non-crystalline Ta3N5, reaction Ta-N + CH3OH → Ta-OCH3 + H-N of one molecule with one Ta-N bond, reacting bond 1.91 Å, picked for a low product, attacked Ta CN(N) = 6, leaving N CN(Ta) = 3, angles to the bond 95°/112°, in the product by r2SCAN+rVV10 (remark: a learned potential made the glass; other bonds change too; the molecule falls apart with no barrier; the attacked bond doesn't fully break) => Ta(attacked)–N(leaving) distance 2.01 Å, d(Ta–O) between the attacked atom and the O from the molecule 2.19 Å, distance between the attacking molecule's oxygen and the transferring hydrogen 2.28 Å, leaving N–transferred H separation 1.02 Å